Calculations on Ba2CuSe3 [P-6] (under 3 GPa) with r²SCAN yield a ΔV/V of -9.194 %.
With GGA-PBE, we obtain for Hf5NbCN5 [P3m1] (under 16 GPa) a ΔV/V of -5.204 %.
With DFT-LDA, we obtain for Na3PS4 [P-421c] (under 6 GPa) a ΔV/V of -12.91 %.
Calculations on Al2B2N3As [R3m] (under 1 GPa) with PBE+D3(BJ) yield a ΔV/V of -0.977 %.
With GGA-PBEsol, we obtain for Au3In3N2Sb2 [P4mm] (under 0.5 GPa) a ΔV/V of -0.763 %.
Calculations on Hf3TiO8 [P-4m2] (under 4 GPa) with GGA-PBE yield a ΔV/V of -2.275 %.
With GGA-PBEsol, we obtain for MgSnN2 [P3m1] (under 5 GPa) a ΔV/V of -3.688 %.
Calculations on ZrVN2 [R-3m] (at 8 GPa) with r²SCAN yield a ΔV/V of -2.684 %.
Calculations on NbRu [P4/mmm] (under 5 GPa) with GGA-PBEsol yield a ΔV/V of -1.859 %.
With DFT-LDA, we obtain for ZnSc2SiO6 [I4/m] (under 2 GPa) a ΔV/V of -0.975 %.
Calculations on PdAu6AgIn2 [P3m1] (under 2 GPa) with GGA-PBE yield a ΔV/V of -1.964 %.
Calculations on B6N5P [R32] (under 2 GPa) with rev-vdW-DF2 yield a ΔV/V of -5.259 %.
With GGA-PBEsol, we obtain for TaNbVN3 [P3m1] (under 6 GPa) a ΔV/V of -1.663 %.
Calculations on Fe6Co6PtNi [P4mm] (under 8 GPa) with GGA-PBE yield a ΔV/V of -3.692 %.
With GGA-PBEsol, we obtain for A7 Sb (under 1 GPa) a ΔV/V of -2.070 %.
Calculations on CdZn4Te5 [I-4m2] (at 4 GPa) with GGA-PBEsol yield a ΔV/V of -6.752 %.
Calculations on CuBiTe2 [R-3m] (under 1.5 GPa) with r²SCAN yield a ΔV/V of -2.451 %.
Calculations on hcp Y (under 4 GPa) with GGA-PBE yield a ΔV/V of -8.336 %.
With GGA-PBE, we obtain for TaNb3N4 [R-3m] (at 8 GPa) a ΔV/V of -2.409 %.
Calculations on TaP [P63/mmc] (under 5 GPa) with GGA-PBE yield a ΔV/V of -2.396 %.
Calculations on CoRh4Al5 [P4/m] (at 10 GPa) with GGA-PBEsol yield a ΔV/V of -4.254 %.
With GGA-PBEsol, we obtain for LaSi2TaO8 [I-4m2] (under 7.5 GPa) a ΔV/V of -3.522 %.
With GGA-PBE, we obtain for CaOsO2Se [P4/mmm] (under 9 GPa) a ΔV/V of -7.965 %.
With PBE+D3(BJ), we obtain for Nb2W2SSe7 [P3m1] (under 8 GPa) a ΔV/V of -10.21 %.